{"formula": "CH2NC(ads) → CH2(ads) + CN(ads) on mixed-terminated (Co/Si) CoSi(100)", "xc": "rev-vdW-DF2", "N–C distance in the transition state, breaking bond [Å]": 2.04, "ν‡ (magnitude of the imaginary frequency, fixed slab) [1/cm]": 491, "q_Bader(ads) at the TS [e]": -1.09, "zero-point vibrational energy correction to the forward reaction barrier [eV]": -0.11}
{"formula": "CHNC(CH3)NC(ads) → CH3C(N)NC(ads) + CH(ads) on mixed-terminated (Al/Co) CoAl(110)", "xc": "rev-vdW-DF2", "N–C distance in the transition state, breaking bond [Å]": 1.95, "ν‡ (magnitude of the imaginary frequency, fixed slab) [1/cm]": 398, "q_Bader(ads) at the TS [e]": -2.25, "zero-point vibrational energy correction to the forward reaction barrier [eV]": -0.08}